DFT results

At the HSE06 level, the point defect Ca(Ga) in α-gallium nitride (charge +1, spin 1, about Cs symmetry, nucleus: Ga with 4 N at 1.93 to 1.95 Å, 4.68 Å from the atom with the most spin, mean of 2 alike) (remark: the isotropic part lacks core polarization) shows an isotropic hf interaction constant a of ⁶⁹Ga of -4.56 MHz and an anisotropic part (A∥ − a_iso)/2 of the ⁶⁹Ga hyperfine interaction of 1.52 MHz.